First-principles data

At the LDA level, Ba4Sn3O10 in the Ruddlesden-Popper structure (stress-free I4/mmm structure, axes of the undistorted Ruddlesden-Popper cell, a ≤ b) (remark: this method missed its lab check) shows an a-axis lattice constant of 4.095 Å, a b lattice parameter of 4.095 Å, a lattice constant c of 29.381 Å and a unit-cell volume per formula unit (V/Z) of 246.40 Å3.
According to r²SCAN, Ge-substituted wurtzite ZnO (cation-site fraction 4.17%) with compensating cation vacancies (cation-site fraction 4.17%) (stress-free, Zn44Ge2O48 SQS supercell, one configuration) (remark: not checked against measurements) has an a-axis lattice constant of 3.236 Å and a c of 5.205 Å.
At the r²SCAN level, wurtzite ZnO alloyed with Mg at 66.7% of the cation sites (stress-free, Mg32Zn16O48 SQS supercell, one configuration) (remark: not checked against measurements) shows an a-axis lattice constant of 3.263 Å and a c of 5.122 Å.
According to r²SCAN, antiperovskite Y3SnC has a cell parameter a of 4.887 Å.
According to LDA, (Al, Ta) co-doped rutile TiO2 with 1 Al and 1 Ta on Ti sites in 16 formula units (lowest arrangement found, stress-free, space group Fmmm, the ideal rutile cell's axes a ≤ b) (remark: not checked against measurements) has an a-axis lattice constant of 4.551 Å, a b lattice parameter of 4.551 Å, a lattice constant c of 2.922 Å, a unit-cell volume per formula unit (V/Z) of 30.25 Å3 and a maximum absolute deviation of the lattice angles α, β, γ from 90° of 0.1 degrees.
At the PBEsol level, perovskite CaZrO3 (stress-free, space group Pnma, pseudocubic axes a ≤ b ≤ c) shows an a-axis lattice constant of 3.987 Å, a b lattice parameter of 3.994 Å, a lattice constant c of 3.994 Å and a unit-cell volume per formula unit (V/Z) of 63.56 Å3.
According to PBEsol, wurtzite Zn0.67Mg0.33O alloyed with Be at 16.7% of the cation sites (stress-free, Zn24Mg16Be8O48 SQS supercell, one configuration) (remark: not checked against measurements) has an a-axis lattice constant of 3.155 Å and a c of 5.026 Å.
According to LDA, Ruddlesden-Popper Sr4Ti3O10 ((001) film at -1% biaxial strain, space group Cmce, the ideal Ruddlesden-Popper cell's axes a ≤ b) (remark: not checked against measurements) has an a-axis lattice constant of 3.811 Å, a b lattice parameter of 3.811 Å, a lattice constant c of 27.979 Å, a unit-cell volume per formula unit (V/Z) of 203.13 Å3 and an average cation–anion–cation bond angle between linked octahedra of 173.7 degrees.
According to PBEsol, zinc-blende Ga0.75Sc0.25N with charge-compensating vacancies on 2.08% of the cation sublattice and 2.08% of the N sublattice (stress-free, Ga35Sc12N47 SQS supercell, one configuration) has an a-axis lattice constant of 4.601 Å.
According to r2SCAN+rVV10, sphalerite-type GaN with Gd occupying 16.7% of the cation sublattice (stress-free, Ga40Gd8N48 SQS supercell, one configuration) (remark: not checked against measurements) has an a-axis lattice constant of 4.623 Å.
At the r²SCAN level, YNi2Ge2 (space group I4/mmm) shows a cell parameter a of 4.038 Å and a lattice constant c of 9.752 Å. Experimentally, it has a = 4.043, c = 9.763 Å (CeAl2Ga2 type).
According to r²SCAN, CrGa4 (space group Im-3m) has a cell parameter a of 5.600 Å. Experiment gives it a = 5.64 Å (PtHg4 type).
At the r2SCAN+rVV10 level, zinc blende GaN with Zn on 4.17% of the cation sites and O on 4.17% of the anion sites (stress-free, one quasi-random Ga46Zn2N46O2 cell) (remark: not checked against measurements) shows an a-axis lattice constant of 4.493 Å.
According to LDA, wurtzite ZnO with Mg on 16.7% of the cation sites ((0001) film at +3% biaxial strain, one quasi-random Zn40Mg8O48 cell) (remark: not checked against measurements) has an a-axis lattice constant of 3.291 Å and a c of 4.957 Å.
According to PBEsol, GaN in the NaCl (B1) structure containing 41.7% lutetium on the metal sites (stress-free, Ga28Lu20N48 SQS supercell, one configuration) (remark: not checked against measurements) has an a-axis lattice constant of 4.498 Å.
According to r²SCAN, NaCu4Sb2 (space group R-3m) has a hexagonal lattice constant a of 4.239 Å and a c-axis length of the hexagonal unit cell of 25.424 Å.